[LDA] monoclinic In2GaAlSe6(001) slab in C2/c, 5.3 Å film: CBM depth below vacuum = 4.24 eV
[GGA-PBEsol] triclinic CsTiSeS2(100) slab in P-1, 5.4 Å film: CBM depth below vacuum = 3.74 eV
[r²SCAN] LiZnCl3, neutral V_Cl (4-fold site) in a sheet, 40-atom cell (remark: doubtful): CBM depth below vacuum = 3.74 eV
[LDA] NiO2 in P63mc, sheet, 4 layers: CBM depth below vacuum = 7.22 eV
[LDA] monoclinic CdSn2O2Br2 in C2/m, freestanding sheet, 1 layer: CBM depth below vacuum = 3.71 eV
[r²SCAN+D3(BJ)-ATM] ZrS2Br2, neutral V_Zr in a sheet, 30-atom cell: CBM depth below vacuum = 6.15 eV
[HSE06+D3] Sn3ZnO4 in Amm2, sheet, 1 layer (remark: doubtful): CBM depth below vacuum = 1.96 eV
[r²SCAN] orthorhombic Mn2ZrWO8(010) slab in Cmmm, 10.5 Å film (remark: not the ground state): CBM depth below vacuum = 5.67 eV
[rVV10] monoclinic Pt3Se4Te2 in Cm, freestanding sheet, 2 layers (remark: doubtful): CBM depth below vacuum = 4.41 eV
[HSEsol] rhombohedral Mg2Pb3S4Se(11-20) slab in R-3m, 8.0 Å film (remark: doubtful: the cells may differ in a second way, such as a distortion that only some of them made, so their differences needn't come from the stated change): CBM depth below vacuum = 3.14 eV
[r²SCAN+D3(BJ)-ATM] orthorhombic Sr2ZnPAs(110) slab in Cmc21, 16.3 Å film: CBM depth below vacuum = 1.68 eV
[WC] tetragonal ZnO(110) slab in I4/m, 5.8 Å film: CBM depth below vacuum = 4.15 eV; vs experiment: ZnO (phase not stated): electron affinity = 4.1 eV (from conduction band level)
[r²SCAN+D3(BJ)] trigonal AgGaP2Se6 in P-31c, freestanding sheet, 1 layer: CBM depth below vacuum = 4.31 eV
[r²SCAN] trigonal RhTeBr in P3m1, freestanding sheet, 2 layers (remark: doubtful): CBM depth below vacuum = 3.96 eV
[GGA-PBEsol] KYbS2, (11-20) slab, about 8 Å thick, with Na for the outermost K (remark: 4f levels left out): CBM depth below vacuum = 2.67 eV
[N12-SX] Pb4SnSSe4 in I4/m, (100) surface, 9.5 Å film: CBM depth below vacuum = 3.17 eV